First-principles data

* HfCp(NMe2)3 adsorbed on Si(100)-(2×1), with one NH2 and one H on each dimer, and every NH2 on the same side of the row, coverage 0.85 per nm², intact: RPBE-D3//r2SCAN+rVV10 (remark: not checked against measurements) adsorbate binding energy E$_{b}$ (more negative = stronger binding) -0.74 eV
* gaseous Cr(CO)4(NH3), name: amminetetracarbonylchromium: G0W0@ωB97X-D3(BJ)//ωB97X-D3(BJ) (remark: not checked against measurements) E$_{B}$ of occupied level 7 (numbered from the HOMO, degenerate levels grouped) 14.8 eV, E$_{B}$ of occupied level 8 (numbered from the HOMO, degenerate levels grouped) 15.3 eV, E$_{B}$ of occupied level 9 (numbered from the HOMO, degenerate levels grouped) 15.7 eV, E$_{B}$ of occupied level 10 (numbered from the HOMO, degenerate levels grouped) 17.7 eV, E$_{B}$ of occupied level 11 (numbered from the HOMO, degenerate levels grouped) 18.1 eV, E$_{B}$ of occupied level 12 (numbered from the HOMO, degenerate levels grouped) 18.2 eV
* BiSbTe$_{3}$ in P2/m, no. 10, B$_{i}$, ordered phase of the alloy: DD-RSH-CAM (remark: an unsure finite-size correction; a charge may not be stable; a lower state may be missing; spin-orbit coupling matters here, and is left out; this method missed its lab check) (3+/+) CTL above the VBM 0.16 eV, (3+/+) CTL below the CBM 0.31 eV
* monoclinic Ga$_{2}$O$_{3}$, Be$_{Ga}$–Sn$_{Ga}$ center, charge +1, spin 1/2, on the Ga site with 4 O at a mean 1.84 Å and the Ga site with 6 O at a mean 2.00 Å, about Cs symmetry, nucleus: Sn with 6 O at 2.02 to 2.09 Å, part of the defect, 3.58 Å from the atom with the most spin: r2SCAN on HSE06 geometries (remark: the isotropic part lacks core polarization) Fermi contact term of the ¹¹⁹Sn hyperfine interaction 0.29 MHz, anisotropic ¹¹⁹Sn hyperfine coupling constant b (A∥ = a + 2b) -0.64 MHz
* monoclinic ZrO2 in P21/c, Pd on Zr's site, net spin 1 μB at charge -1 and 0 μB at charge -2, in a metastable form at charge -1: DFT (r2SCAN) (remark: the carrier changes its orbital on the way; the host also self-traps holes; from an extrapolated curve; such barriers missed their lab check, and real ones can be far lower) height of the crossing point above the initial-state minimum in the configuration coordinate diagram, hole capture at q = -2 0.06 eV
* AlH(CH$_{3}$)$_{2}$ on Al/Ni-terminated NiAl(110) with 22.4 preadsorbed Ni atoms per nm², lateral cell area: 0.94 nm²: optB88-vdW//rev-vdW-DF2 (remark: the same calculation in rev-vdW-DF2 missed its lab check on clean surfaces; the surface itself rearranges; the program warned about an electronic state; the layer rearranges into a higher form than its reference, and a lower one may exist; an adsorbed state may be short-lived; it may split as it lands) adsorption energy ΔE$_{ads}$ (exothermic negative) -2.85 eV, adsorption energy relative to that on the clean surface (positive = destabilized) -1.12 eV
* a-HfO$_{2}$/ML-WSe$_{2}$, Se atom (bonded to 3 W at 2.49 to 2.51 Å; 3.5 Å from the defect's centre; 1.4 Å into the monolayer WSe2 from the other interface) at a Se vacancy (charge -2; 1.6 Å into the monolayer WSe2 from the interface) in a stack: HSE06 ΔSCF on HSE06+D3(BJ) geometries (remark: atoms' shifts narrowly missed their lab check; one small model of the interface) Se 3d core-level shift (CLS) referenced to the same atom in the defect-free cell -0.92 eV
* HfF4(-111), reaction Hf(acac)2* + F* + Sn(acac)2(g) → Hf(acac)3* + SnF(acac)(g) at a top Hf atom (originally bonded to 6 F), 1.78 nm² cell: ωB97M-V//r2SCAN+rVV10 (remark: not checked against measurements; a state may be metastable) reaction energy of the ligand uptake step 0.24 eV
* the aqueous cleavage of the Si-N bond of Si(OH)3-NHSiH3 (a cluster model of silicon nitride) by HF2⁻, 1 further explicit water, etchant at 1 mol/L, associative path: PBE0-D3(BJ)/SMD//B3LYP-D4 (remark: this method missed its lab check; with so few waters the separated reactants lie too high, so the etchant seems too reactive) free energy of the pre-reaction complex with respect to the isolated reactants at 25 °C 5.1 kJ mol⁻¹, first transition-state free energy referenced to the reactants at infinite separation (silicon–fluorine bond formation, 25 °C) 43.5 kJ mol⁻¹, Gibbs energy change from the separated reactants to the first intermediate (adduct) at 25 °C 25.4 kJ mol⁻¹, free energy of the second transition state (2 hydrogen transfers) with respect to the isolated reactants at 25 °C 59.6 kJ mol⁻¹, second-intermediate free energy referenced to the free reactants (adduct, 25 °C) 13.8 kJ mol⁻¹, Gibbs energy ΔG of the Si–N bond-breaking transition state TS3 at 25 °C referenced to infinitely separated reactants 18.7 kJ mol⁻¹
* OsAl in Pm-3m, free-standing 1.82 nm thick (111) film, 21 atomic layers, both faces Al-terminated: RPBE on rescaled r2SCAN geometries (remark: this method missed its lab check on elements' work functions) Φ 4.62 eV
* GaN(0001) at an Cl coverage of 3/4 relative to the outermost Ga atoms, one impact of a neutral 35 eV Ar atom, perpendicular incidence, path 1.42 Å from Cl lying 1.8 Å above the top and 0.16 Å from Ga lying 0.1 Å below the top, slab temperature 0 K: r2SCAN+rVV10 on r2SCAN geometries (remark: not checked against measurements; one trajectory, not a mean) post-impact energy of the relaxed slab and all species leaving it, kinetic energy excluded, with respect to the original slab and the isolated projectile 3.79 eV
* Ag at the Σ7 (0001) twist grain boundary in hcp Ru, one solute atom per 1.33 nm²: RPBE (remark: only its sign in r2SCAN was checked against measurements) Δ(2γ_int) per solute atom in the Rice-Wang model, solute at its most stable site on either fracture surface (negative = embrittling) -1.39 eV
* elementary step Si$_{2}$H$_{6}$* → SiH$_{3}$SiH$_{2}$* + H* on the Si-terminated (110) surface of Mo$_{3}$Si at a preadsorbed Si coverage of 8.9 nm⁻², lateral cell area: 1.35 nm²: harmonic transition-state theory on RPBE//rev-vdW-DF2 log10 of the reverse reaction rate per site in s⁻¹ at unit coverages and 300 °C 0.6, log₁₀ of the surface reaction probability per collision from the gas phase at 300 °C -9.3
* the reaction Al(C2H5)Cl2* → Al(C2H5)Cl* + Cl* on Al/Ru-terminated RuAl(110): RPBE//rev-vdW-DF2 (remark: the saddle is mainly another motion than the bond's breaking) forward activation barrier from the adsorbed reactant 0.19 eV, E$_{TS}$ relative to the gas-phase reactant -0.86 eV
* the aqueous cleavage of the Zn-O bond of Zn(OH)(H2O)2-OZn(OH)(H2O)2 (a cluster model of an oxide of In, Ga, Zn or Sn, such as IGZO or ITO) by HF2⁻, 3 further explicit waters, etchant at 1 mol/L, a path on which the metal first binds the new group: ωB97M-V/C-PCM//B3LYP-D4 (remark: this method missed its lab check; the metal has fewer neighbors than in many solids, so may react far more easily than its film; the metal may hold too few waters; ωB97M-V's barriers on metals are below measured ones; forms with a further bridge, which can be much lower, were left out) largest free energy barrier at 25 °C measured from the reactants or any preceding minimum 40.2 kJ mol⁻¹
* Al(CH$_{3}$)$_{3}$Cl + NiCl → Al(CH$_{3}$)$_{2}$Cl + Ni(CH$_{3}$)Cl reaction with all species adsorbed on Al-terminated Ni$_{2}$Al$_{3}$(10$\bar{1}$1): harmonic transition-state theory on rev-vdW-DF2 (remark: this method missed its lab check on barriers; the barrier may be far too high, as the path may not begin at the reactant's lowest pose; only an estimate, as no saddle converged) log10 k$_{fwd}$ (s⁻¹ per site, unit coverages) at 200 °C -3.9, log10 k$_{fwd}$ (s⁻¹ per site, unit coverages) at 300 °C -1.5, log10 k$_{fwd}$ (s⁻¹ per site, unit coverages) at 400 °C 0.2, log10 of the reverse reaction rate per site in s⁻¹ at unit coverages and 300 °C -5.2